Nb2N in P-31m, dissolved Mg, rich limits set by the pure elements or spontaneous vacancies, ignoring other compounds by r2SCAN (remark: this method missed its lab check) → equilibrium activation energy of diffusion by Nb vacancies, from its most stable site (Nb-rich) 6.13 eV, equilibrium activation energy of diffusion by Nb vacancies, from its most stable site (N-rich) 4.55 eV
Nb4N3 in I4/mmm, dissolved Pt, rich limits set by the pure elements or spontaneous vacancies, ignoring other compounds by RPBE on r2SCAN geometries (remark: the same calculation in r2SCAN missed its lab check) → equilibrium activation energy of diffusion by Nb vacancies, from its most stable site (Nb-rich) 4.28 eV, equilibrium activation energy of diffusion by Nb vacancies, from its most stable site (N-rich) 2.91 eV
niobium nitride in No. 187, Sc dissolved, rich limits from the elemental reference phases or the onset of spontaneous vacancy formation, neglecting secondary compound phases by optB86b-vdW on r2SCAN geometries (remark: the same calculation in r2SCAN missed its lab check) → equilibrium activation energy of diffusion by Nb vacancies, from its most stable site (Nb-rich) 6.32 eV, equilibrium activation energy of diffusion by Nb vacancies, from its most stable site (N-rich) 3.65 eV
NbC in Fm-3m, dissolved Os, rich limits set by the pure elements or spontaneous vacancies, ignoring other compounds by r2SCAN (remark: this method missed its lab check; this route is in doubt) → equilibrium activation energy of diffusion by Nb vacancies, from its most stable site (Nb-rich) 7.03 eV, equilibrium activation energy of diffusion by C vacancies, from its most stable site (Nb-rich) 5.89 eV, equilibrium activation energy of diffusion by Nb vacancies, from its most stable site (C-rich) 6.97 eV, equilibrium activation energy of diffusion by C vacancies, from its most stable site (C-rich) 6.08 eV